a mean-field microkinetic model on rev-vdW-DF2 (worse than guessing on published processes) gives thermal atomic layer deposition of Mo on Mo(110) from MoO2F2 and Zn(C2H5)2, with MoO2F2 dosed first (doses: 10 Pa for 2 s then 100 Pa for 10 s, with 5 s purges) (remark: this model missed its lab check; saturation is unsure, as dense layers rebuild the surface; no growth of Mo, with solid C favoured; that may be false, as this functional puts deposition too far uphill; not yet steady) a net Mo loading per cycle at T = 400 °C of 0.00 atoms/nm².